[GGA-PBEsol] monoclinic Hf0.5Zr0.5O2, space group P21/c, doped with strontium (6.25% of cation sites) and containing 3.12% compensating oxygen vacancies, in-plane lattice fixed to the polar phase's (001) plane at 0% biaxial strain, most stable orientation of this phase, one Hf15Zr15Sr2O62 special quasirandom structure (remark: not checked against measurements): energy relative to the polar Pca21 film = -25.5 meV per formula unit